DFT results

Crystal  Space group  Case  Functional  Remark  Result
Sc2Zn3 (021)  Cmcm, no. 63  Zn-terminated, with Sc beneath  DFT (r2SCAN)  -  outward displacement of the outermost Zn atoms relative to the slab centre -0.16 Å
LaAlGe (lanthanum aluminum germanide)  I4_1md, no. 109  (001) surface plane, Al-terminated, with La beneath  DFT (r2SCAN)  -  work function φ 4.45 eV
RbSb2  C2/m, no. 12  Sn_{Sb} center, Wyckoff position 4i (0.1, 0, 0.61), at the chemical potential limit that most favours the defect  r2SCAN+rVV10 with HSE06 band edges  -  formation energy ΔE_f with the Fermi level at the center of the bandgap 0.12 eV
BaBi2Se4 (130)  Cmcm, no. 63  BaSe-terminated, with 2 Se beneath  r2SCAN+rVV10  -  calculated E_g,surf 0.89 eV
Ca5MgTe6  C2/m, no. 12  v_{Te} center, Wyckoff 4i, at 0.26 0 0.74 in direct coordinates  r2SCAN+rVV10 with HSE06 band edges  further charges may be stable  zero-phonon line for hole capture in charge state +1 1.26 eV; lattice relaxation energy for hole capture by the +1 charge state 0.63 eV; average vibrational quantum for hole capture by a center of charge +1 20 meV; lower bound to the Huang-Rhys S factor for hole capture at a centre in charge state +1 31.4; crossing-point barrier for nonradiative multiphonon hole capture by the center in charge state +1 0.16 eV; emission maximum assuming radiative hole capture by a center of charge +1 0.63 eV
Ir2AuZn3 (110)  Cmmm, no. 65  terminated by a half layer of Au, with Zn beneath  DFT (r2SCAN)  -  isotropic part of the surface stress tensor (positive for tension) 2.7 N/m
Ba2PtZn3 (010)  Fmmm, no. 69  terminated by a half layer of BaZn2, with BaPtZn beneath  DFT (r2SCAN)  -  work function φ 2.66 eV
C8H8Br2CoN2S2 (10-1)  C2/c, no. 15  Br-terminated, with 2 H beneath, from the bulk band edges  hybrid DFT (HSE06)  -  EA 3.98 eV
MgWxMo1−xO4 (x = 0.65)  P2/c, no. 13  chemically disordered alloy  DFT (r2SCAN)  -  average volume per atom 10.9 A^3/atom
SrGaAlS4  P4/nbm, no. 125  H_{i} center  r2SCAN with HSE06 band edges  -  transition level (+/-) above E_v 2.59 eV; transition level (+/-) below E_c 1.15 eV
chalcopyrite Ga0.5Al0.5As  -  As_{Al} center  r2SCAN with HSE06 band edges  further charges may be stable  double donor level (2+/+) above E_v 0.47 eV; double donor level (2+/+) below E_c 1.61 eV; donor level (+/0) above E_v 0.92 eV; donor ionization energy (+/0) 1.16 eV; transition level (0/2-) above E_v 2.02 eV; transition level (0/2-) below E_c 0.06 eV
gamma-GaSe  R3m  Br on Se's site, site 3a at 0 0 0.29  r2SCAN+rVV10 with HSE06 band edges  -  donor level (+/0) above E_v 1.21 eV; donor ionization energy (+/0) 0.63 eV; acceptor ionization energy (0/-) 1.27 eV; acceptor level (0/-) below E_c 0.57 eV
MgSO4 (magnesium sulfate)  Cmcm, no. 63  F_{O} center, Wyckoff site 8f, x = 0, y = 0.25, z = 0.06  DD-RSH-CAM  -  transition level (+/-) above E_v 5.80 eV; transition level (+/-) below E_c 4.90 eV
Cu2InAlTe4  I-4  Nd on In's site, in the growth that favours it most  r2SCAN+rVV10 with HSE06 band edges  -  formation energy E_f of the defect with charge 0 for a Fermi level at the top of the valence band 1.66 eV; formation energy E_f of the defect with charge -1 for a Fermi level at the top of the valence band 3.42 eV; formation energy E_f of the defect with charge -2 for a Fermi level at the top of the valence band 4.77 eV
cubic Y2O3  Ia-3  interstitial O  hybrid DFT (HSE06)  shallow levels aren't counted  most positive stable net charge 2 e; most negative thermodynamically stable charge state -2 e
Sr2PtSbO6  C2/m  (20-1) surface, ending in half a plane of O over half a plane of Sb, half a plane of O and Sr  DFT (r2SCAN)  -  outward displacement of the outermost O atoms relative to the slab centre 0.05 Å
Ba2Sc2O5 (10-1)  C2/c, no. 15  Ba-terminated, with 2 O beneath, from the bulk band edges  DFT (r2SCAN)  -  ionization potential 3.68 eV
Fe3B0.5C0.5  Pnma, no. 62  chemically disordered alloy  DFT (r2SCAN)  -  average magnitude of the local Fe spin moment (atomic spheres) 2.44 μ_B; average magnitude of the local B spin moment (atomic spheres) 0.20 μ_B; average magnitude of the local C spin moment (atomic spheres) 0.17 μ_B
Sr2YSbO6  P2_1/c, no. 14  v_{Y} center, growth conditions most conducive to defect formation  r2SCAN with HSE06 band edges  -  formation energy ΔE_f with the Fermi level at the center of the bandgap 0.90 eV
ordered Mg0.25Cd0.75Se  P-43m, no. 215  v_{Cd} center  hybrid DFT (HSE06)  further charges may be stable  transition level (2+/0) above E_v 0.64 eV; transition level (2+/0) below E_c 1.40 eV; transition level (0/2-) above E_v 0.96 eV; transition level (0/2-) below E_c 1.07 eV
Mg2CrN3  Cmc2_1, no. 36  neutral v_{N} center, 4a position, fractional coordinates 0, 0.37, 0.11, nitrogen-rich environment  DFT (r2SCAN)  -  E_f 2.48 eV
cotunnite-type PbBr2  Pnma  (001) surface, ending in Br over Pb, from the bulk band edges  r2SCAN+rVV10  -  EA 3.12 eV
MnV2Cl6  C2/m, no. 12  -  r2SCAN+U+rVV10  -  enthalpy of formation -1.63 eV/atom
Al2S3  R-3c  (01-12) surface, ending in S over Al, from the bulk band edges  hybrid DFT (HSE06)  -  EA 3.44 eV
BaHfF6 (barium hexafluorohafnate)  Cmme, no. 67  Ba_{i} center  r2SCAN with HSE06 band edges  further charges may be stable  unpaired electron count at charge +2 0.00; unpaired electron count at charge +1 1; unpaired electron count at charge 0 0.00
C5H10CuO6 (001)  P2_1, no. 4  O-terminated, with 2 H beneath, from the bulk band edges  hybrid DFT (HSE06)  -  ionization potential 7.59 eV
Cu2CdSiTe2Se2  Fmm2, no. 42  In_{Cd} center, growth conditions most conducive to defect formation  r2SCAN+rVV10 with HSE06 band edges  -  formation energy ΔE_f with the Fermi level at the center of the bandgap 0.58 eV
NaLaFeWO6  P21  neutral La vacancy, La-rich  r2SCAN+U  -  E_f 7.74 eV
Mg2CdSe3 (101)  Cc, no. 9  Mg2CdSe3-terminated, with Mg2CdSe3 beneath, from the bulk band edges  hybrid DFT (HSE06)  -  EA 3.81 eV
NixMg1−xO (x = 0.25)  Fm-3m, no. 225  chemically disordered alloy  r2SCAN+U  -  average volume per atom 9.2 A^3/atom
MgZnO2  R-3m  Mg vacancy, in the growth that favours it most  r2SCAN with HSE06 band edges  -  formation energy ΔE_f with the Fermi level at the center of the bandgap 1.26 eV
La3Pd4 (10-11)  R-3, no. 148  terminated by a half layer of Pd, with Pd and La beneath  DFT (r2SCAN)  -  surface formation energy 1.07 J/m²